Calculated properties

* Ge2 Nb1 Sc2 Ti1 [P-4m2], (001) surface plane, d_slab = 7.3 Å: DFT (LDA) E_vac − E_F 3.04 eV
* Ta6 V7 [R-3m], (10-11) surface plane, d_slab = 12.8 Å: r²SCAN+SOC E_vac − E_F 4.06 eV